DFT results

Within optB88-vdW//rev-vdW-DF2, CH2CH2OH on Rh(111) with 1.9 preadsorbed MeCp ligands per nm² (1.57 nm² cell) (remark: the same calculation in rev-vdW-DF2 missed its lab check on clean surfaces; the clean surface's cell may differ in width) is found to have a change in adsorption energy relative to the clean surface (positive = weaker binding) of 0.10 eV. NH3 adsorbed on Mo(321) with a precoverage of 1.2 C6H6 nm⁻² (1.67 nm² cell) was studied in optB88-vdW//rev-vdW-DF2 (remark: the same calculation in rev-vdW-DF2 missed its lab check on clean surfaces; the clean surface's cell may differ in width), where its change in adsorption energy relative to the clean surface (positive = weaker binding) equals 0.09 eV.